Simulation summary

bare m-HfO2(-111) surface, surface Hf atom (bonded to 6 O, and to S of the adsorbate; 1.3 Å below the adsorbate-free surface's top heavy atom) beside reacted MeSH (split into CH3S (on Hf) and H (on O)), coverage 0.76 per nm² by r²SCAN on r²SCAN+rVV10 geometries (remark: other products may be lower) → Bader atomic charge q(Hf) in the electronic ground state 2.58 e, Bader charge on Hf in the core-hole state, including the charge of the hole 2.66 e